Computed values

[PBE+D3(BJ)] Sn4S7Se [Pm, #6], [100] axis strained uniaxially by +1.5%: calculated band gap E_g = 0.7 eV
[rigid-ion Morse (force field)] GeSi3O8 [C2/m], +1.5% biaxial strain in the (100) plane: E_strained − E_unstrained = 6.962 meV/atom, mean in-plane stress σ_∥ (positive = tensile) = 8.529 GPa
[PET-MAD-S 1.6 (machine-learned potential)] MgGeSSe [R3m]: elastic constant C44 = 22.46 GPa
[PET-MAD-S 1.6+D3(BJ) (machine-learned potential)] BiLaLi2S4 [C2/m, #12]: bulk modulus B = 46 GPa